Calculated properties

Compound	Space group	System	Functional	Remark	Result
hexagonal La2O3	P-3m1	Zn on La's site, net spin 3 μB at charge +2 and 2 μB at charge +1	HSE06	the same atoms are lower as another defect; the spin is unsure; the host also self-traps holes; such energies were too low in their lab check	vertical valence-band-to-defect transition energy, initial charge +2 1.64 eV
zinc blende GaP	-	Na interstitial defect (Na_i), in the lowest-energy configuration along its migration path	r2SCAN	a rival form or path lies close; not checked against measurements	charge-state +1 relaxation volume, Fermi level pinned to the valence band edge 15.7 Å³; V_rel (q = +1, EF = CBM) 12.6 Å³
short-circuited TiN(111)/Pca2_1-Hf0.5Zr0.5O2(001)/TiN(111) heterostructure with each electrode terminated by its Ti plane	-	8 cation planes thick, ordered alloy, at +2% biaxial strain, rock-salt TiN strained to fit the film, abrupt single-domain model, polarization counted from cubic fluorite	r²SCAN+rVV10	not checked against measurements	through-thickness strain in the middle of the film relative to bulk strained to the same in-plane lattice 0.2 %; average out-of-plane polar displacement of cations relative to anions in the bulk 0.27 angstrom
unsupported (110) nanosheet comprising 8 cationic layers of t-Hf0.5Zr0.5O2 (P42/nmc)	-	Miller indices referred to a 3.6 × 3.6 × 5.2 Å cell, alternating Hf and Zr planes, 2 O each replaced by 2 F per surface per 26 Å² cell	r²SCAN+rVV10	not checked against measurements; it may have no barrier to the lower form; only metastable	surface energy (mean of both faces, relative to the crystal and free HF and H2O at 0 K) -1.41 J/m²; excess energy over the bulk monoclinic (P21/c) polymorph and free HF and H2O molecules at 0 K -193.0 meV per cation; formation energy of the F-substituted slab from the clean slab and HF with loss of H2O, per O replaced by 2 F (negative if favourable) -2.838 eV; energy relative to the most stable structure found for this film 48 meV per cation; size of the vacuum-level shift from one face to the other 0.07 eV; ionisation energy change ΔIE from the bare film (bulk band-edge reference, two-face average) 0.24 eV
hydrogen-passivated silicon (001) 2×1 surface at +3.0% strain parallel to the surface	-	reaction Ge2H6(g) + H* → GeH3* + GeH4(g) (exchange with a surface group; the molecule's Ge atom gives one of its own H atoms to the leaving group, and takes the surface's) at a surface Si atom, in-plane supercell area 2.51 nm²	transition-state theory on ωB97M-V//r²SCAN+rVV10 with a CCSD(T) cluster correction	not checked against measurements	log₁₀ of the rate of crossing the barrier from the gas, per free site, in s⁻¹, at p = 1 Torr and T = 400 °C -7.0; log₁₀ of the rate of crossing the barrier from the gas, per free site, in s⁻¹, at p = 1 Torr and T = 600 °C -4.6; log₁₀ of the rate of crossing the barrier from the gas, per free site, in s⁻¹, at p = 1 Torr and T = 800 °C -3.0; log₁₀ of the rate of crossing the barrier from the gas, per free site, in s⁻¹, at p = 1 Torr and T = 1000 °C -1.9; log10(k/s⁻¹) from the adsorbed state at 400 °C 0.3; log10(k/s⁻¹) from the adsorbed state at 600 °C 3.4
amorphous In-Zn-O with In:Zn = 5:1	-	In atom (bonded to 5 O at 1.99 to 2.32 Å), defect-free, melt-quenched sample 1	r²SCAN with semicore states	such values missed their lab check, which had only other elements; a learned potential made the glass; the sign means little, as η is near 1	¹¹⁵In quadrupole coupling C_Q (eQV_zz/h) -133 MHz
SiO2 on Si(001) (model 3)	-	Si atom (bonded to 2 O at 1.63 Å, 1 S at 2.12 Å and 1 Si at 2.31 Å; bonded to the added S; 0.1 Å into the Si from the interface) at a regular Si-Si bond with added S (charge 0; 1.5 Å into the Si from the interface) in a stack	PBEsol ΔSCF on HSE06 geometries	atoms' shifts narrowly missed their lab check; one small model of the interface; the frozen core made Si's shifts 12% too large in test molecules	change in the same atom's Si 2p binding energy on introducing the defect 0.64 eV; initial-state component of the Si 2p CLS vs. the same atom in the defect-free cell 0.49 eV; core-hole screening contribution to the Si 2p shift with respect to the same atom in the absence of the defect 0.15 eV
wurtzite Al0.67Sc0.33N in which Ca replaces 6.25% of the cations and 2.08% of the N sites are left vacant for charge compensation	-	0 GPa, Al29Sc16Ca3N47 quasirandom supercell, single configuration	r²SCAN+rVV10	-	mean Bader net atomic charge on aluminum 2.48 e; mean Bader net atomic charge on scandium 1.87 e; mean Bader net atomic charge on calcium 1.43 e; mean Bader net atomic charge on nitrogen -2.26 e
Si at the Rh(111)/β-Si3N4(0001) coincidence interface	-	area per solute 1.56 nm², supercell with 25:3 surface cells, rotation angle 30°, in-plane strains in Si3N4 of 2% and 2%	RPBE	not checked against measurements; an idealized interface, with no sites tried inside the Si3N4	solute binding energy at the most stable site relative to a substitutional site in bulk Rh, negative if bound -0.83 eV
gaseous InH2(OSiMe3)	-	name: dihydrido(trimethylsiloxo)indium	ωB97X-D3(BJ)	-	center-to-ligand In-H separation 1.705 angstrom; In-O internuclear distance 1.981 angstrom; angle H-In-H 133 °; smallest H–In–O bond angle 112 °; max. bond angle H-In-O 115 °
amorphous In-Ga-O with In:Ga = 1:2	-	In atom (neighbours O at 2.09, 2.09, 2.13, 2.16 and 2.21 Å; nearest metal Ga at 3.11 Å; 3.81 Å from the defect) at an O vacancy (charge +1; the missing O was bonded to 4 In; nearest metals In at 2.2 Å, In at 2.3 Å, In at 2.3 Å, Ga at 3.3 Å and Ga at 3.6 Å)	LAK on r²SCAN geometries	a learned potential made the glass; it may ionize in a larger cell; this form is never the stable one in HSE06	atomic s spin population ρs in the PAW sphere 0.004 electrons; l = 1 projected spin population in the atom's PAW augmentation sphere 0.000 electrons; local d spin magnetization in the PAW sphere 0.001 electrons
reaction H2O2 + Ge(OH)(GeH3)(SiH3)2 → H2O + Ge(OH)(GeH3)(SiH3)(OSiH3) in aqueous solution	-	purely implicit solvation in pure water, undissociated molecules at 1 M	PBE0-D3(BJ)/SMD//B3LYP-D4	checked against only a few measurements	reaction free energy at 25 °C -420.6 kJ mol⁻¹
loss of neutral OAc from gas-phase Pt(OAc)⁺ to give Pt⁺	-	-	ωB97M-V//ωB97X-D3(BJ)	not checked against measurements; includes a large, rough spin-orbit shift	fragmentation energy at 0 K 3.66 eV
NiAl	Pm-3m	Sn on the Al site (Sn_Al)	RPBE	not checked against measurements	E_f − E_f,min for Sn sites, Ni-rich limit bounded by zero native defect formation energy 0.00 eV; E_f − E_f,min for Sn sites, Al-rich limit bounded by zero native defect formation energy 0.00 eV; ΔEf relative to the most stable Sn site (midpoint chemical potentials) 0.00 eV
H* on Rh(111) with 4.0 pre-adsorbed CH* per nm²	-	slab cell with a surface area of 1.01 nm²	r²SCAN+rVV10//rev-vdW-DF2	the same calculation in rev-vdW-DF2 missed its lab check on clean surfaces; the slab's lower magnetic state isn't used	reaction energy of formation from gaseous H2 -0.59 eV; adsorption energy penalty vs. the clean surface (positive = weaker binding) 0.05 eV
F on O's site in amorphous In-Ga-Zn oxide (In:Ga:Zn = 2:3:1)	-	at an O site originally bonded to In at 2.05 Å, In at 2.08 Å, In at 2.11 Å	HISS	a learned potential made the glass; not checked against measurements; one site in one model	energy of the oxygen vacancy filling reaction with half a molecule of F2 (defect charge 0 unfilled and +1 filled, Fermi level at the conduction band minimum, negative if favoured) -4.39 eV; energy of the oxygen vacancy filling reaction with half a molecule of F2 (defect charge +2 unfilled and +1 filled, Fermi level at the conduction band minimum, negative if favoured) -5.02 eV